r2SCAN meta-GGA predicts that ScCuAs2 (P4/nmm) has a wavelength (dip in reflectance) of 520 nm and a reflectance (dip in reflectance) of 48 %.
r2SCAN meta-GGA gives PrGa6 (P4/nbm) a wavelength (dip in reflectance) of 470 nm and a reflectance (dip in reflectance) of 62 %.
r2SCAN meta-GGA gives Mg6RhAu2 (P-3m1) a wavelength (dip in reflectance) of 740 nm and a reflectance (dip in reflectance) of 65 %.
r2SCAN meta-GGA predicts that FeCo7 (P4/mmm) has a wavelength (dip in reflectance) of 430 nm and a reflectance (dip in reflectance) of 53 %.
r2SCAN meta-GGA gives ErRhSn (P-62m) a wavelength (dip in reflectance) of 700 nm and a reflectance (dip in reflectance) of 43 %.
r2SCAN meta-GGA predicts that Y4In2CN (P-3m1) has a wavelength (dip in reflectance) of 400 nm and a reflectance (dip in reflectance) of 28 %.
r2SCAN+rVV10 predicts that Sn2GeTe3 (Immm) has a wavelength (dip in reflectance) of 550 nm and a reflectance (dip in reflectance) of 70 %.
r2SCAN meta-GGA gives Lu2Ta2O7 (Fd-3m) a wavelength (dip in reflectance) of 520 nm and a reflectance (dip in reflectance) of 3 %.
r2SCAN meta-GGA predicts that Na2Pt3Ga (R-3m) has a wavelength (dip in reflectance) of 470 nm and a reflectance (dip in reflectance) of 51 %.
r2SCAN+U predicts that Sr3Mn2WO9 (P-3m1) has a wavelength (dip in reflectance) of 430 nm and a reflectance (dip in reflectance) of 9 %.
r2SCAN meta-GGA gives YMg4In2 (P42/mnm) a wavelength (dip in reflectance) of 460 nm and a reflectance (dip in reflectance) of 59 %.
r2SCAN meta-GGA predicts that YGe (Pnma) has a wavelength (dip in reflectance) of 670 nm and a reflectance (dip in reflectance) of 39 %.
r2SCAN meta-GGA gives Hf4Ru5In (P4/mmm) a wavelength (dip in reflectance) of 500 nm and a reflectance (dip in reflectance) of 46 %.
r2SCAN meta-GGA predicts that Sc4Ni2Ir (R-3m) has a wavelength (dip in reflectance) of 560 nm and a reflectance (dip in reflectance) of 39 %.
r2SCAN meta-GGA predicts that LaZn2Ga (Amm2) has a wavelength (dip in reflectance) of 690 nm and a reflectance (dip in reflectance) of 60 %.
r2SCAN meta-GGA gives SrMgAg2Al2 (P-3m1) a wavelength (dip in reflectance) of 570 nm and a reflectance (dip in reflectance) of 50 %.